Computed values

Calculations on BeSnP2 in I-42d with r2SCAN+rVV10 yield a lattice thermal conductivity in its best direction at 300 K by the Boltzmann equation in r2SCAN of 36.40 W/(m K).
Calculations on boron subarsenide in R-3m with r2SCAN meta-GGA yield a lattice thermal conductivity in its best direction at 300 K by the Boltzmann equation in r2SCAN of 147.90 W/(m K) and a rise in the lattice thermal conductivity in r2SCAN at 300 K with one isotope of each element of 8.0 %.
Calculations on Al2Si2O7 in C2/c with r2SCAN meta-GGA yield a lattice thermal conductivity in its best direction at 300 K by the Boltzmann equation in r2SCAN of 24.08 W/(m K) and a rise in the lattice thermal conductivity in r2SCAN at 300 K with one isotope of each element of 0.27 %.
Calculations on Y3GaO6 (yttrium gallium oxide) in Cmc2_1 (temperature: 300, grain: 1) with r2SCAN meta-GGA yield a lattice thermal conductivity in its best direction at 300 K by the Boltzmann equation in r2SCAN of 7.20 W/(m K), a mean lattice thermal conductivity with one isotope of each element at 300 K by the Boltzmann equation in r2SCAN of 5.71 W/(m K), a share of the heat-carrying phonons' scattering that is by four-phonon collisions at 300 K by the Boltzmann equation in r2SCAN of 5.0 %, a free path beyond which half of the heat is carried at 300 K by the Boltzmann equation in r2SCAN of 51.5 nm, a lattice thermal conductivity along a at 300 K by the Boltzmann equation in r2SCAN of 5.55 W/(m K) and a lattice thermal conductivity along b at 300 K by the Boltzmann equation in r2SCAN of 4.36 W/(m K).